Simulation summary

r²SCAN run on LaAuO2 in P63/mmc finished: magnetic moment = 0.00 μB/atom
r2SCAN+rVV10 run on PbNbSe2 in P-6m2 finished: magnetic moment = 0.00 μB/atom
r²SCAN run on SnIr2Se3 in P21 finished: magnetic moment = 0.00 μB/atom
r²SCAN run on Rb2NiH4 in I4/mmm finished: magnetic moment = 0.00 μB/atom
r2SCAN+rVV10 run on Ba2ZnCl6 in P-3 finished: magnetic moment = 0.00 μB/atom
r2SCAN+D4 run on HgF in I4/mmm finished: magnetic moment = 0.00 μB/atom
PBE run on KSb2 in Fd-3m finished: magnetic moment = 0.00 μB/atom
r2SCAN+rVV10 run on La3Th in Pm-3n finished: magnetic moment = 0.00 μB/atom